amorphous 3:1:1 indium-gallium-zinc oxide, In atom (bonded to 6 O; 2.57 Å from the defect) at interstitial H (charge +1; as a hydroxyl; nearest metals In at 2.6 Å, In at 2.6 Å, In at 2.6 Å, Ga at 2.7 Å and In at 2.8 Å) by DFT (r2SCAN) (remark: such values missed their lab check, which had only other elements; a learned potential made the glass; includes a lasting rearrangement of the glass) -> indium-115 quadrupolar coupling C_Q 242 MHz, quadrupolar asymmetry 0.35
carbon (Fd-3m, no. 227), substitutional Be impurity complexed with a substitutional Mg impurity, charge -2, atom: C with 3 C at 1.51 to 1.55 Å, 1 Be at 1.61 Å and 1 Mg at 2.25 Å, 1.6 Å from the defect by PBEsol ΔSCF on r2SCAN geometries (remark: such values missed their lab check; one k-point can split like atoms by about 0.3 eV) -> C 1s core-level binding energy shift from the defect-free crystal -2.98 eV
acid dissociation [Hf(H<sub>3</sub>SiO<sub>4</sub>)<sub>2</sub>(OH)<sub>2</sub>(H<sub>2</sub>O)<sub>2</sub>] ⇌ [Hf(H<sub>3</sub>SiO<sub>4</sub>)<sub>2</sub>(OH)<sub>3</sub>(H<sub>2</sub>O)]⁻ + H⁺ in water, ligand, in any protonation state: silicate by ωB97M-V/C-PCM//B3LYP-D4 with no outer waters and a literature proton hydration energy (remark: the same calculation in ωB97M-V/SMD missed its lab check) -> negative base-10 logarithm of the acid dissociation constant at 25 °C 4.6
amorphous 3:2:1 indium-gallium-zinc oxide, O atom (neighbours Ga at 1.85 Å (which has 4 O), In at 2.16 Å (6 O), Ga at 2.19 Å (5 O), In at 2.42 Å (6 O)), undefected host, quenched structure no. 6, broadening width 1 eV, energies corrected to reproduce the experimental peak in ZnO by r2SCAN with half a core hole (remark: not checked against measurements; a learned potential made the glass) -> X-ray absorption cross-section σ at O K-edge peak 1 of 2 1.14 Mb, X-ray absorption cross-section σ at the 2nd of 2 O K-edge peaks 0.93 Mb
GaN (P63mc) with In on 6.25% of the Ga sites (2.7×10²¹ cm⁻³), periodic array of neutral dopants, at the undoped r2SCAN lattice by DFT (r2SCAN) (remark: not checked against measurements) -> average linear lattice expansion if the cell were free to relax 0.692 %, (c − c₀)/c₀ expected on cell optimisation 0.684 %, lattice strain perpendicular to the c axis upon cell relaxation 0.695 %, linear lattice strain per unit dopant concentration 2.52 Å³, calculated strain-only band gap change ΔE<sub>g</sub> on doping -0.139 eV
amorphous 1:1:2 indium-gallium-zinc oxide, Zn atom (bonded to 4 O; 4.00 Å from the defect) at an O vacancy holding two H (charge +2; as one H on metal and a hydroxyl; the missing O was bonded to 2 In and 2 Zn; nearest metals Zn at 1.9 Å, In at 2.2 Å, In at 2.5 Å, Zn at 2.6 Å and Ga at 3.3 Å) by DFT (r2SCAN) (remark: not checked against measurements; a learned potential made the glass; without the cell's charged background, about 0.2 eV higher per unit of positive charge; with the core hole its sign may differ) -> Zn 1s XPS binding energy shift (initial-state approximation) referenced to the mean of all Zn sites in the defect-free film 0.19 eV, initial-state ΔBE(Zn 1s) vs. the same atom without the defect -0.01 eV
α-cristobalite SiO<sub>2</sub>(101) with 4.9 Q3 silanols (single Si-OH) per nm², reaction O-Cu(hfac)* + H2O → O-Cu(OH)* + Hhfac (co-reactant's ligand exchange; following O-H* + Cu(hfac)2 → O-Cu(hfac)* + Hhfac; the grafted Cu is bonded to one O of the surface), slab model with a 1.63 nm² lateral cell by transition-state theory on r2SCAN+rVV10 (remark: this method missed its lab check on barriers; a higher saddle may lie on the way; the products lie above the transition state) -> log10(rate/s⁻¹) per free site from the gas at 1 Torr, 200 °C -1.7, log10(rate/s⁻¹) per free site from the gas at 1 Torr, 300 °C -1.1, log10(rate/s⁻¹) per free site from the gas at 1 Torr, 400 °C -0.6, log₁₀ of the first-order rate constant for reaction from the adsorbed state, in s⁻¹, at 100 °C -4.5, log₁₀ of the first-order rate constant for reaction from the adsorbed state, in s⁻¹, at 200 °C -0.8, log₁₀ of the first-order rate constant for reaction from the adsorbed state, in s⁻¹, at 300 °C 1.6
an extra Ti atom in hydrogenated amorphous silicon carbonitride (SiCN:H) with 39% H, charge +3, Fermi level at mid-gap, mean over cells' lowest sites by DD-PBE0 on r2SCAN geometries (remark: not checked against measurements; the glass is a bond-switching model; the glass settled further in some cells) -> dissolution energy with respect to a free Ti atom -0.33 eV
the reaction RuO(chd)* → Ru(chd)* + O* on Ru(10-15) precovered with 11.8 O per nm², 1.35 nm² cell, chd: 1,3-cyclohexadiene by RPBE//rev-vdW-DF2 (remark: the layer rearranges into a higher form than its reference, and a lower one may exist; an adsorbed state may be short-lived; the search may have missed a lower arrangement of the layer) -> activation energy (E<sub>a</sub>) relative to the adsorbed reactant state 0.12 eV
OOH adsorbed on Mo(110) precovered with 3.6 PF3 per nm², 1.12 nm² cell by optB88-vdW//rev-vdW-DF2 (remark: the same calculation in rev-vdW-DF2 missed its lab check on clean surfaces; only a state on top of the layer, and a chemisorbed one may have been missed) -> E<sub>f</sub> (vs. H<sub>2</sub>O(g), H<sub>2</sub>(g)) 4.61 eV
amorphous gallium zinc oxide with an atomic Ga:Zn ratio of 5:1, O atom (bonded to 2 Ga and 1 Zn; 3.39 Å from the defect) at an O vacancy holding one H (charge +1; as H on metal; the missing O was bonded to 2 Ga and 1 Zn; nearest metals Ga at 1.8 Å, Ga at 2.2 Å, Zn at 2.4 Å, Ga at 2.9 Å and Ga at 3.1 Å) by LAK on r2SCAN geometries (remark: such values missed their lab check; a learned potential made the glass) -> ¹⁷O quadrupole coupling C_Q (eQV_zz/h) 5.44 MHz
rhodium aluminide (Pm-3m, no. 221), vanadium-for-Al substitution, rich limits from the elemental reference phases or the onset of spontaneous vacancy formation, neglecting secondary compound phases by optB86b-vdW on r2SCAN geometries (remark: not checked against measurements) -> V impurity formation energy in the Rh-rich limit, referenced to bulk V -0.11 eV, V impurity formation energy in the Al-rich limit, referenced to bulk V 1.62 eV
orthorhombic strontium bismuth tantalate (Cmc2<sub>1</sub>, no. 36), Ir-for-Bi substitution by G₀W₀@r2SCAN + r2SCAN relaxation energies (remark: spin-orbit coupling matters here, and is left out; less sure for a partly filled d or f shell; a charge may not be stable; the host's gap is unsure; not converged with the cell's size; not checked against measurements) -> E(1-/2-) - E<sub>VBM</sub> 3.48 eV
rutile tin dioxide (P4<sub>2</sub>/mnm, no. 136), Sc-for-Sn substitution, lowest-energy structure taken separately for each charge by DD-r2SCAN (remark: the supercell may bias an open shell's anisotropy; not checked against measurements) -> minimum principal component of the elastic dipole tensor, charge state +1, Fermi level at the valence band maximum (positive for expansion) -2.7 eV, middle eigenvalue of the elastic dipole tensor, charge state +1, E<sub>F</sub> at the valence band maximum (positive for lattice expansion) 6.9 eV, largest principal value of the elastic dipole tensor in charge state +1 with the Fermi level at the VBM (positive for lattice expansion) 15.3 eV
gas-phase ion-pair formation e⁻ + TiH(iPr)3 → Ti(iPr)3⁺ (rearranged) + H⁻ + e⁻ by ωB97M-V//ωB97X-D3(BJ) (remark: not checked against measurements) -> thermochemical reaction threshold ΔE(0 K) 7.33 eV
elementary step CH<sub>3</sub>OH* → CH<sub>2</sub>OH* + H* on Rh(211) precovered with 1.7 cyclopentadienyl groups per nm², slab area 1.78 × 10⁻¹⁴ cm² per cell by rev-vdW-DF2 (remark: this method missed its lab check on clean surfaces' barriers; the search may have missed a lower arrangement of the layer) -> activation energy (E<sub>a</sub>) relative to the adsorbed reactant state 0.51 eV, reverse activation energy relative to the separately adsorbed products 0.91 eV
reconstruction of clean monoclinic HfO<sub>2</sub>(001) in which 2 Cl were then put in place of O at 0.9 per nm², recoil ejection of HfCl from the surface, HfCl launched outward along the surface normal with 20.65 eV, all its atoms at one velocity, 4 Hf-O surface bonds, Hf 1.77 Å below the highest atom, 1.06 nm² cell at 0 K, single run, the outgoing fragment being the kicked atoms with any ligands still hanging on, minus any that broke away by r2SCAN molecular dynamics (remark: may be off, as the trajectory didn't conserve energy well) -> height gained by the departing fragment at t = 117.64 fs 3.54 Å, height gained by the departing fragment at t = 144.55 fs 4.03 Å, height gained by the departing fragment at t = 177.55 fs 4.50 Å, height gained by the departing fragment at t = 222.55 fs 5.02 Å, height gained by the departing fragment at t = 273.54 fs 5.52 Å
cobalt disilicide (Fm-3m, no. 225), randomly distributed substitutional Ag on Co sites, Co-site fraction 36%, overall site fraction 12.1/100, no phonons, direction-averaged by PBEsol + Kubo-Greenwood -> ρ<sub>0</sub> 41.0 μΩ cm, ρ<sub>res</sub>/c (c = defect concentration) 3.4 μΩ cm per % of sites
RuTi (Pm-3m), Li migration by the vacancy mechanism, on Ru's site, paired with a vacancy of Ru by DFT (r2SCAN) (remark: not checked against measurements) -> solute–vacancy binding energy (positive = attractive) 0.01 eV
a single Pb adatom on W(100) by DFT-PBEsol (remark: the same calculation in r2SCAN+rVV10 missed its lab check on barriers) -> E<sub>a</sub> for hopping along the fast-diffusion direction 0.865 eV, second-lowest directional hopping barrier for surface diffusion 1.189 eV, exchange diffusion barrier with a surface atom 1.614 eV
silicon (Fd-3m, no. 227), Hf interstitial at the 30° Shockley partial dislocation, Burgers vector 1/6⟨112⟩, line along ⟨110⟩, glide plane (111), core structure: glide set, with its core atoms paired along the line, one defect per 15.4 Å of line by HSE06 on r2SCAN geometries (remark: not checked against measurements) -> charge transition level ε(+1/0) in the bulk, relative to the VBM 0.95 eV, charge transition level ε(0/-1) in the bulk, relative to the VBM 1.10 eV
amorphous gallium zinc oxide with an atomic Ga:Zn ratio of 1:5, Zn atom (bonded to 4 O at 1.91 to 2.00 Å), quenched sample no. 3, free of defects by DFT (r2SCAN) (remark: such values missed their lab check; a learned potential made the glass) -> electric quadrupole interaction constant C_Q(⁶⁷Zn) 24.0 MHz, quadrupolar asymmetry 0.63
bare β-Si<sub>3</sub>N<sub>4</sub> (10-10) surface, O atom (bonded to C) of intact adsorbed CO, at a coverage of 0.76/nm² by r2SCAN ΔSCF on r2SCAN+rVV10 geometries (remark: not checked against measurements; a bond of the surface opens) -> initial-state component of the O 1s binding energy shift with respect to O bound to C in gaseous CO -2.06 eV
SiO<sub>2</sub> layer on the 4H-SiC(1-100) surface, C atom (bonded to 4 Si at 1.85 to 2.14 Å; 3.0 Å from the defect's centre; 3.8 Å into the 4H-SiC from the interface) at a C vacancy (charge -2; 5.6 Å into the 4H-SiC from the interface) in a stack by HSE06 ΔSCF (remark: atoms' shifts narrowly missed their lab check; one small model of the interface) -> C 1s CLS vs. the mean BE inside defect-free 4H-SiC -1.38 eV
gas-phase insertion ScCp2Cl + SiF2 → Sc(SiClF2)Cp2 by collision-limit rate theory on r2SCAN-D4//ωB97X-D3(BJ) (remark: the same calculation in ωB97M-V missed its lab check on rates; no saddle was found, and the real rate may be far lower; may be far slower at low pressure; the bond is only partly broken in the product) -> upper bound on log10(k<sub>∞</sub>/cm³ molecule⁻¹ s⁻¹) at 100 °C -9.5, upper bound on log10(k<sub>∞</sub>/cm³ molecule⁻¹ s⁻¹) at 200 °C -9.5, upper bound on log10(k<sub>∞</sub>/cm³ molecule⁻¹ s⁻¹) at 300 °C -9.4, upper bound on log10(k<sub>∞</sub>/cm³ molecule⁻¹ s⁻¹) at 400 °C -9.4
MoO<sub>2</sub>Br<sub>2</sub>(ads) → MoO<sub>2</sub>Br(ads) + Br(ads) on Si-terminated tetragonal MoSi<sub>2</sub>(112), N(CH<sub>3</sub>)<sub>2</sub>-precovered at 4.0 nm⁻², slab area 1.24 × 10⁻¹⁴ cm² per cell by rev-vdW-DF2 (remark: this method missed its lab check on clean surfaces' barriers; the saddle has no imaginary mode on a rigid slab; the surface itself rearranges) -> coverage-induced shift of the transition-state energy from its clean-surface value, both relative to the gas phase 0.66 eV
hydroxylated hexagonal La2O3(0001), with 10.0 OH per nm², N atom (in C8H24N4Ta; bonded to 2 C and Ta; accepting an H bond from O; one of 4 alike) of the adsorbed product of the step O-H* + Ta(NMe2)5 → O-Ta(NMe2)4* + HNMe2, coverage 0.83 per nm² by PBEsol ΔSCF on r2SCAN+rVV10 geometries (remark: its lab check passed, but had no case like this; one of several forms of this termination; the surface is metastable, as it has a lower form; the product may have lower forms; a little less sure, as it converged slowly) -> BE(N 1s) relative to E<sub>vac</sub> of the surface prior to adsorption (single-line experimental calibration) 401.39 eV
gas-phase dissociative electron attachment e⁻ + BMe2(CH2Ph) → BMe2⁻ + CH2Ph by CCSD(T)//ωB97X-D3(BJ) (remark: not checked against measurements) -> thermochemical reaction threshold ΔE(0 K) 3.77 eV
monoclinic gallium oxide, Nb-for-Ga substitution, at the Ga site with 6 O neighbors (average distance 2.00 Å), spin moment 0 μB in the +2 charge state and 1 μB in the +1 charge state by DD-r2SCAN -> offset ΔQ of the potential energy curve minima for charge states +2 and +1 1.89 amu^½ Å, maximum atomic displacement between charge states +2 and +1 0.12 Å
SiMe3Cl adsorbed on bare tetragonal SrTiO3(001), SrO-ended, coverage 0.83 per nm², reacted: split into SiC3H9 (on O) and Cl (on Sr), 1 Si-Cl bond opened by RPBE-D3//r2SCAN+rVV10 (remark: not checked against measurements; the real surface's reconstruction is left out; other products may be lower) -> adsorption energy of the reacted state relative to the gas-phase molecule (negative if exothermic) -2.87 eV
aluminum nitride (P6<sub>3</sub>mc, no. 186), Na_i at the threading screw dislocation (b = c), b = [0001], line direction [0001], lowest-energy core found, one defect every 10.0 Å along the line by DFT (r2SCAN) -> distance between Na and its closest neighboring atom at the core, charge -1 2.21 Å, Löwdin atomic charge of Na at the dislocation core (defect charge state -1) 0.83 e, distance r from the core center, most stable site, charge state -1 1.0 Å, excess Voronoi volume, in the undecorated dislocation core, of the lowest-energy site for defect charge -1 8.2 %
Si dangling bond with three Si back-bonds in the near-interface region of Si(001) covered by SiO<sub>2</sub>, model 3, 0.8 Å into the Si from interface 2, total charge 0, reaction: Si• + HF → Si-F + H by HISS (remark: one path at one site in one model; the released atom ends up bonded, not free; the products have a lower arrangement; not checked against measurements) -> activation energy of the reverse reaction 1.56 eV, reaction energy -0.29 eV